LaBr (P-3m1) by vdW-DF-cx => ΔEf -1.22 eV per atom
LiMn2O4 (I41/amd) by r²SCAN => magnetization M 0.00 μB per atom
Hf2VTe2 (I4/mmm) by r²SCAN+rVV10 => magnetization M 0.00 μB per atom
AgCaPO4 (P3m1) by r²SCAN+rVV10 => magnetization M 0.00 μB per atom
InHfF7 (Amm2) by HSE06 => average volume per atom 16.3 Å³ per atom
CaLuMn4Si4 (P4/mmm) by r²SCAN => maximum local moment m_max 3.25 μ_B, net magnetization 0.00 T, abs((N_↑ − N_↓)/(N_↑ + N_↓)) at EF 0.0 %, min(E_non-FM) − EFM -69 meV per magnetic atom
CsFeOSe (C2/m) by r²SCAN => maximum local moment m_max 3.31 μ_B, net magnetization 0.00 T, min(E_non-FM) − EFM -452 meV per magnetic atom
pyrite-type PtBi2 by r²SCAN => ΔEf -0.27 eV per atom
Hf2Zr3Cu3 (P6_3/mcm) by r²SCAN => average volume per atom 18.6 Å³ per atom
KLa2GaS5 (I4/mcm) by r²SCAN+rVV10 => mass fraction released as S in the first step 3.5 %
W2Ni3Si (R-3m) by r²SCAN => bulk modulus 291 GPa
SnOsS (P2_1/c) by r²SCAN+rVV10 => ρ_calc 10.36 g/cm3, formation energy with respect to competing phases 227 meV per atom, E_coh per atom 5.17 eV per atom
KBiO2 (C2/c) by a calculation of effective masses (r²SCAN on HSE06's structure, without spin-orbit coupling) => mean hole effective mass mh* 1.50 m_0, lowest hole effective mass in any crystal direction 0.72 m_0, largest principal effective mass of holes 5.25 m_0, hole density-of-states effective mass 1.95 m_0, energy separation between the highest and second-highest valence bands at the VBM k-point 0.90 eV, minimum VB1–VB2 splitting over states near the VBM 0.75 eV
LiNi3O6 (R3) by r²SCAN+U => maximum local moment m_max 1.74 μ_B, net magnetization 0.39 T
TaVC2 (P63/mmc) by r²SCAN => ρ_calc 10.61 g/cm3, formation energy with respect to competing phases 148 meV per atom, E_coh per atom 7.46 eV per atom, N(EF) 0.39 per eV per atom
Na2HgSnS4 (Pc) by r²SCAN => ΔEf -0.80 eV per atom
CsLaS2 (R3m) by r²SCAN+rVV10 => ρ_calc 4.31 g/cm3, formation energy with respect to competing phases 23 meV per atom, E_coh per atom 4.95 eV per atom
CaGeSe2 (Pm) by r²SCAN+rVV10 => magnetization M 0.00 μB per atom
beta-InCl (Cmcm) by PBE => ΔEf -0.84 eV per atom; vs measured: InCl (cubic, P213): formation enthalpy -186.2 kJ/mol, or -0.9649 eV/atom (298 K)
SrCaP2Se6 (Pc) by HSEsol => average volume per atom 25.3 Å³ per atom
LaMn2AsF4 (R3m) by r²SCAN+U (remark: the magnetic order is undecided) => magnetization M 1.21 μB per atom
CrSCl (Pmmn) by r²SCAN+rVV10 => ρ_calc 3.32 g/cm3, formation energy with respect to competing phases 0 meV per atom, E_coh per atom 4.01 eV per atom
MoMnSi (Cmcm) by r²SCAN => ρ_calc 7.78 g/cm3, formation energy with respect to competing phases 42 meV per atom, E_coh per atom 4.83 eV per atom, N(EF) 0.61 per eV per atom
Tl2TiCl5 (Cmmm) by r²SCAN => ρ_calc 4.40 g/cm3, formation energy with respect to competing phases 71 meV per atom, E_coh per atom 3.39 eV per atom, N(EF) 0.16 per eV per atom
Ta5Pt2Ge (I4/mcm) by r²SCAN => magnetization M 0.00 μB per atom
B2CS (I-42d) by HSE06, on the structure from r²SCAN => high-frequency dielectric constant (HSE06) 7.13
Cr5As3 (Pnma) by r²SCAN+rVV10 => average volume per atom 15.6 Å³ per atom
NiPd2F6 (P-31m) by r²SCAN+U => ρ_calc 5.68 g/cm3, formation energy with respect to competing phases 51 meV per atom
stibioclaudetite (SbAsO3) by r²SCAN+rVV10 => modulus of rigidity 19 GPa, modulus of elasticity 45 GPa
Nd4N2S3 (Pnnm) by PBE => ΔEf -1.80 eV per atom
CaSnN2 (R-3m) by r²SCANh => magnetization M 0.00 μB per atom
NaTaB2O6 (P2_1) by HSE06 => average volume per atom 13.4 Å³ per atom